DFT results

non-crystalline HfO2 with an areal fluorine density of 6.7 atoms nm⁻², reaction [C6H6N]H* + Ru(EtCp)2 → [C6H6N]Ru(EtCp)* + EtCpH (Ru(EtCp)2 = bis(ethylcyclopentadienyl)ruthenium) at a full inhibitor layer of aniline (bound by aniline → aniline*; 3.3 per nm²), less one molecule per cell,, 1.19 nm² slab cell, gas phase at 10 Pa; transition-state theory on optB88-vdW//r²SCAN+rVV10 (remark: not checked against measurements; one patch of a glass that a learned potential made; other bonds change too; the slab has a lower form; with estimated vibrations); Arrhenius activation energy of desorption of the gaseous product (250 °C) 1.04 eV; log10 of the rate constant of desorption of the gaseous product in s⁻¹ (250 °C) 8.3